Calculated properties

At the r2SCAN level, Ta2InSe2S2 (space group Cc) (Cc order with 71% unlike pairs) shows a N(E) within ~0.4 eV of EF of 0.383 states/eV per atom and a relative energy E_rel (reference: Imm2 ordering) of 3.087 meV atom⁻¹.

According to PBEsol, Ti3Se5 (space group C2/c) (+3.6% uniaxial strain along [010]) has a N(E) within ~0.4 eV of EF of 0.658 states/eV per atom, a strain energy of 7.461 meV atom⁻¹ and a longitudinal stress in uniaxial tension (+) or compression (−) of 3.557 GPa.

At the r2SCAN level, monoclinic Zn4IrMn (space group C2/m) (+1.5% uniaxial strain along [100]) shows a N(E) within ~0.4 eV of EF of 0.228 states/eV per atom, a maximum spin magnetic moment on a single atom of 4.009 μB, a strain energy of 1.676 meV atom⁻¹ and a longitudinal stress in uniaxial tension (+) or compression (−) of 2.600 GPa.

At the HSE06 level, Zn2AgS4 (space group Fd-3m) shows a N(E) within ~0.4 eV of EF of 0.710 states/eV per atom.

At the r2SCAN level, triclinic Pt3PdSi4 (space group P-1) (-4.5% uniaxial strain along [100], other dimensions held) shows a N(E) within ~0.4 eV of EF of 0.227 states/eV per atom, a strain energy of 29.87 meV atom⁻¹ and a longitudinal stress in uniaxial tension (+) or compression (−) of -15.21 GPa.

According to HSE06, orthorhombic PbCoGdSi2 (space group Ama2) has a N(E) within ~0.4 eV of EF of 0.275 states/eV per atom, a degree of spin polarisation around EF of 1.29 % and a maximum spin magnetic moment on a single atom of 7.111 μB.

According to r²SCAN+rVV10, orthorhombic Mn3NP (space group Cmcm) (spins alternating (100) planes) has a N(E) within ~0.4 eV of EF of 0.391 states/eV per atom, a maximum spin magnetic moment on a single atom of 3.400 μB and an E − EFM (FM-initialized reference) of -164.0 meV per Mn atom.

At the PBEsol level, MnFe4Pt3Pd4 (space group Pmmm) (remark: not the ground state; doubtful: it relaxed to a cell whose proportions differ from the given one's by over 8%) shows a N(E) within ~0.4 eV of EF of 0.913 states/eV per atom, a degree of spin polarisation around EF of -40.42 %, a Voigt–Reuss–Hill shear modulus of 80.93 GPa, an isotropic Young's modulus in the Voigt–Reuss–Hill (VRH) scheme of 213.5 GPa, a maximum spin magnetic moment on a single atom of 3.568 μB and a Voigt-Reuss-Hill Poisson ratio ν_VRH of 0.319.

According to r2SCAN, orthorhombic AgCu3Ni6Ca2 (space group Imm2) (-1.5% uniaxial strain along [001]) has a N(E) within ~0.4 eV of EF of 0.924 states/eV per atom, a strain energy of 1.522 meV atom⁻¹ and a longitudinal stress in uniaxial tension (+) or compression (−) of -2.222 GPa.

At the revTPSS level, hexagonal GaAlCu4O7 (space group P63/mmc) shows a N(E) within ~0.4 eV of EF of 0.633 states/eV per atom, a degree of spin polarisation around EF of -43.54 % and a maximum spin magnetic moment on a single atom of 0.559 μB.

At the r2SCAN level, tetragonal CrV4Si3 (space group I4/mcm) (on the lattice of Mo4CrSi3) shows a N(E) within ~0.4 eV of EF of 0.837 states/eV per atom.

According to PBEsol, trigonal Nb2CN (space group P-3m1) has a N(E) within ~0.4 eV of EF of 0.396 states/eV per atom.

At the PBEsol level, tetragonal Pt12WMg3 (space group P4/mmm) shows a N(E) within ~0.4 eV of EF of 0.661 states/eV per atom.

At the PBEsol level, tetragonal Al3Ni2Cr (space group P4/mmm) (+2% biaxial strain in the (001) plane, other dimensions held) (remark: not the ground state) shows a N(E) within ~0.4 eV of EF of 0.626 states/eV per atom, a maximum spin magnetic moment on a single atom of 2.066 μB, a strain energy of 8.754 meV atom⁻¹ and an avg. in-plane stress (+ = tension) of 5.677 GPa.

According to rMS-RPBEl, tetragonal Ni2LaO4 (space group I41/a) has a N(E) within ~0.4 eV of EF of 0.414 states/eV per atom, a degree of spin polarisation around EF of -49.03 % and a maximum spin magnetic moment on a single atom of 0.495 μB.

According to BEEF-vdW, NbWC2 (space group Pmm2) (+2% uniaxial strain along [100]) has a N(E) within ~0.4 eV of EF of 0.540 states/eV per atom.

According to GFN1-xTB (tight binding), CaTi2O4 (space group Cmcm) (+1.5% shear strain between [100] and [001]) has a N(E) within ~0.4 eV of EF of 0.841 states/eV per atom, a strain energy of 0.176 meV atom⁻¹ and a shearing stress of 0.802 GPa.

According to WC, Zr5O8 (space group R-3m) has a N(E) within ~0.4 eV of EF of 0.234 states/eV per atom.

According to r2SCAN, tetragonal Pb4Pt4PdNi3 (space group I4mm) (-3% biaxial strain in the (100) plane) has a N(E) within ~0.4 eV of EF of 0.678 states/eV per atom, a strain energy of 12.79 meV atom⁻¹ and an avg. in-plane stress (+ = tension) of -4.410 GPa.

At the HSE06 level, tetragonal Mn5WSc4 (space group P4/mmm) (spins alternating (100) planes) shows a N(E) within ~0.4 eV of EF of 0.423 states/eV per atom and a maximum spin magnetic moment on a single atom of 3.967 μB.

At the LAK level, Ge4Si5C3 (space group P3m1) (+0.8% biaxial strain in the (0001) plane) shows a N(E) within ~0.4 eV of EF of 0.071 states/eV per atom.

At the HSE06 level, orthorhombic CuCo2NbTi (space group Ama2) shows a N(E) within ~0.4 eV of EF of 0.507 states/eV per atom.

At the PBEsol level, monoclinic Ag2Sb2MnSe6 (space group C2/m) shows a N(E) within ~0.4 eV of EF of 0.335 states/eV per atom, a degree of spin polarisation around EF of 45.03 %, a Voigt–Reuss–Hill shear modulus of 20.73 GPa, an isotropic Young's modulus in the Voigt–Reuss–Hill (VRH) scheme of 55.13 GPa, a maximum spin magnetic moment on a single atom of 3.423 μB and a Voigt-Reuss-Hill Poisson ratio ν_VRH of 0.329.

At the PBEsol level, trigonal TaZr3C2 (space group P-3m1) shows a N(E) within ~0.4 eV of EF of 0.772 states/eV per atom.